First-principles data

reaction WCl5* → WCl4* + Cl* on Si-terminated tetragonal WSi2(112) precovered with 4.8 CH3 per nm², slab area 1.24 × 10⁻¹⁴ cm² per cell; RPBE//rev-vdW-DF2 (remark: the surface itself rearranges; the layer rearranges into a higher form than its reference, and a lower one may exist; getting through the layer probably has a higher barrier); TS energy vs. gas-phase reactant: 2.50 eV
the reaction Rh(CH2CHCH2)(CO)2* → Rh(CH2CHCH)(CO)2* + H* on Rh(211) precovered with 7.5 CO per nm², 1.07 nm² cell; optB88-vdW//rev-vdW-DF2 (remark: the same calculation in rev-vdW-DF2 missed its lab check on clean surfaces' barriers; the barrier may be too high, as the path starts above the reactants' lowest state; the layer rearranges into a higher form than its reference, and a lower one may exist); TS energy vs. gas-phase reactant: -1.43 eV